Calculated properties

| Formula | Symmetry | Case | Theory | Third-order force as a percentage of the second-order force for classical thermal displacements | Four-phonon share of heat-carrying phonon scattering in per cent | Percentage of κ_lat carried by phonon coherences |
|---|---|---|---|---|---|---|
| KGa(SeO3)2 | Pnma | at 300 K | r2SCAN | 16 | 21 | 23 |
| ZnMnTi2O6 | R3 | at 600 K | r2SCAN+U | 21 | 17 | 27 |
| B1 HoN | - | at T = 300 K | r2SCAN | 12 | 13 | 1 |
| La3CdAlS7 | P63 | at T = 300 K | r2SCAN | 18 | 6 | 15 |
| Sr-celsian (SrAl2Si2O8) | C2/c | at T = 600 K | r2SCAN | 19 | 23 | 70 |
| In3AsSe3 | Cm | at T = 600 K | r2SCAN+rVV10 | 27 | 45 | 12 |
| Sn2SeS | Pmn21 | at 300 K | r2SCAN+rVV10 | 22 | 12 | 4 |
| MnCoGe | Pnma | at 300 K | r2SCAN | 18 | 6 | 4 |
| BaV4O9 | P2/c | at T = 300 K | r2SCAN+U | 16 | 8 | 12 |
| CaHf(BO3)2 | R-3 | at T = 600 K | r2SCAN | 19 | 9 | 12 |
| CrSnO2 | P63/mmc | at 600 K | r2SCAN+U | 22 | 20 | 2 |
| Cu2HgSnSe3S | Cm | at 300 K | r2SCAN | 25 | 28 | 5 |
| Pd2GeO6 | C2/m | at T = 300 K | r2SCAN+rVV10 | 12 | 3 | 0.00 |
| Mg2CrN3 | Cmc21 | at T = 600 K | r2SCAN | 22 | 13 | 5 |
| pyrite-type PdN2 | - | at T = 600 K | r2SCAN | 28 | 20 | 6 |
| Cr2SiO4 | Fddd | at 600 K | r2SCAN+U | 21 | 21 | 11 |